Calculated properties

Pt2AlIn2 intermetallic [Cm, no. 8] by r²SCAN → calculated VBM–CBM gap 0.00 eV
anticotunnite dilithium sulfide, (0 1 0) surface, slab thickness = 9.4 Å by r²SCAN → calculated VBM–CBM gap 3.67 eV
SrSiAs2, thin (110)-oriented layer, roughly 10 angstroms thick, using the ordered phase's crystallographic axes, outermost arsenic atoms replaced by bismuth by HSE06 → calculated VBM–CBM gap 1.37 eV
barium silver gallium germanide (BaAg2GaGe), thin (100)-oriented layer, roughly 9 angstroms thick, using the ordered phase's crystallographic axes, outermost silver atoms replaced by copper by HSE06 → calculated VBM–CBM gap 0.00 eV
Ru3Pt2Ni [P3m1], (11-20) surface, 6.8 Å film by HSE06 → calculated VBM–CBM gap 0.00 eV
Zr4Pt4SnGeSi2 [Pm, no. 6] by HSE06 → calculated VBM–CBM gap 1.53 eV
Pd5Cu4 intermetallic [I4/mmm, no. 139], (1 0 1) surface, slab thickness = 6.7 Å by WC → calculated VBM–CBM gap 0.00 eV
HfCo2B2 [I4/mmm], (100) surface, 3.4 Å film by PBEsol+DMFT → calculated VBM–CBM gap 0.00 eV